{"compound": "gaseous AlCl(OSiMe3)⁺", "system": "singlet, rearranged, cation of: chloro(trimethylsiloxo)aluminium", "method": "ωB97X-D3(BJ)", "internuclear separation R(Al–Cl) [Å]": 2.022, "internuclear separation R(Al–O) [Å]": 1.686}
{"compound": "the reactant complex of the gas-phase ligand exchange WOCl4 + AlH3 → WH(O)Cl3 + AlH2Cl", "system": "singlet", "method": "ωB97X-D3(BJ)", "Al–Cl distance (bond formed in the reaction) [Å]": 3.48, "Mayer bond order of the new Al–Cl bond made by the reaction": 0.00}
{"compound": "intermediate in the gas-phase ligand metathesis RhCl3 + AlI3 → RhCl2I + AlClI2", "system": "spin singlet, original and newly formed bonds coexisting", "method": "ωB97X-D3(BJ)", "Al–Cl distance (bond formed in the reaction) [Å]": 2.17, "Mayer bond order of the new Al–Cl bond made by the reaction": 0.87}
{"compound": "encounter complex for gas-phase conversion of WCl6 and AlI3 into WCl5I and AlClI2 by ligand exchange", "system": "2S+1 = 1", "method": "ωB97X-D3(BJ)", "Al–Cl distance (bond formed in the reaction) [Å]": 2.34, "Mayer bond order of the new Al–Cl bond made by the reaction": 0.58}
{"compound": "product adduct in the gas-phase ligand-exchange reaction of CuCl with AlI3 to give CuI and AlClI2", "system": "2S+1 = 1", "method": "ωB97X-D3(BJ)", "Al–Cl distance (bond formed in the reaction) [Å]": 2.09, "Mayer bond order of the new Al–Cl bond made by the reaction": 1.21}
{"compound": "gaseous AlCl(NHtBu)", "system": "name: (tert-butylamido)chloroaluminium", "method": "ωB97X-D3(BJ)", "internuclear separation R(Al–Cl) [Å]": 2.121, "internuclear separation R(Al–N) [Å]": 1.771, "chlorine–aluminum–nitrogen angle [°]": 114}
{"compound": "TS of the ligand exchange BCl3(g) + Al(C2H5)3(g) → BCl2CH2CH3(g) + Al(C2H5)2Cl(g)", "system": "on the singlet surface", "method": "ωB97X-D3(BJ)", "Al-Cl distance (forming bond) [Å]": 2.49, "Mayer's bond order for the nascent aluminum-chlorine bond": 0.33}
{"compound": "intermediate in the gas-phase ligand metathesis MoOCl3 + AlH3 → MoH(O)Cl2 + AlH2Cl", "system": "doublet, with both the old and the new bonds", "method": "ωB97X-D3(BJ)", "Al–Cl distance (bond formed in the reaction) [Å]": 2.25, "Mayer bond order of the new Al–Cl bond made by the reaction": 0.67}
{"compound": "gaseous AlCl2(SMe)⁺", "system": "doublet, cation of: dichloro(methanethiolato)aluminium", "method": "ωB97X-D3(BJ)", "r(Al-Cl) (center to ligand) [Å]": 2.026, "internuclear separation R(Al–S) [Å]": 2.334, "∠Cl–Al–Cl [°]": 138, "smallest angle between Al–Cl and Al–S bonds at the same Al atom [°]": 110, "max. bond angle Cl-Al-S [°]": 112}
{"compound": "gaseous AlCl(NEt2)⁺", "system": "singlet, cation of: chloro(diethylamido)aluminium", "method": "ωB97X-D3(BJ)", "internuclear separation R(Al–Cl) [Å]": 2.019, "internuclear separation R(Al–N) [Å]": 1.718, "chlorine–aluminum–nitrogen angle [°]": 167}
{"compound": "gaseous AlCl3(py)⁻", "system": "doublet, anion of: trichloro(pyridine)aluminium", "method": "ωB97X-D3(BJ)", "r(Al-Cl) (center to ligand) [Å]": 2.152, "internuclear separation R(Al–N) [Å]": 1.857, "smallest ∠(Cl–Al–Cl) [°]": 108, "widest Cl–Al–Cl angle [°]": 111, "smallest angle between Al–Cl and Al–N bonds at the same Al atom [°]": 109, "max. bond angle Cl-Al-N [°]": 110}
{"compound": "encounter complex for gas-phase conversion of Al(CH3)2Cl and AlH3 into AlH(CH3)2 and AlH2Cl by ligand exchange", "system": "2S+1 = 1", "method": "ωB97X-D3(BJ)", "Al–Cl distance (bond formed in the reaction) [Å]": 3.87, "Mayer bond order of the new Al–Cl bond made by the reaction": 0.00}
{"compound": "the gas-phase silylation Al(CH3)2Cl + SiH4 → Al(SiH3)(CH3)2 + HCl", "method": "ωB97X-D3(BJ)", "internuclear separation of the reacting Al–Cl bond in the first reactant [Å]": 2.11, "Al–Cl Mayer bond order in the first reactant (reacting bond)": 1.14, "Hirshfeld stockholder charge of the first reactant's aluminum atom [e]": 0.58, "length of the reacting H–Si bond in the second reactant [Å]": 1.48, "H–Si Mayer bond order in the second reactant (reacting bond)": 0.96}
{"compound": "gaseous AlCl2(OMe)⁺", "system": "doublet, cation of: dichloro(methoxo)aluminium", "method": "ωB97X-D3(BJ)", "r(Al-Cl) (center to ligand) [Å]": 2.024, "internuclear separation R(Al–O) [Å]": 1.835, "∠Cl–Al–Cl [°]": 142, "chlorine–aluminum–oxygen angle [°]": 109}
{"compound": "the transition state of the gas-phase silylation AlCl3 + SiH4 → Al(SiH3)Cl2 + HCl", "system": "singlet path", "method": "ωB97X-D3(BJ)", "bond-breaking Al···Cl distance [Å]": 2.35, "Al–Cl Mayer BO (bond being broken)": 0.62, "bond-breaking H···Si distance [Å]": 2.07, "H–Si Mayer BO (bond being broken)": 0.22, "Al-Si distance (forming bond) [Å]": 2.51, "Mayer's bond order for the nascent aluminum-silicon bond": 0.70}
{"compound": "intermediate in the gas-phase ligand metathesis YCl3 + Al(CH3)3 → Y(CH3)Cl2 + Al(CH3)2Cl", "system": "spin singlet, original and newly formed bonds coexisting", "method": "ωB97X-D3(BJ)", "Al–Cl distance (bond formed in the reaction) [Å]": 2.36, "Mayer bond order of the new Al–Cl bond made by the reaction": 0.50}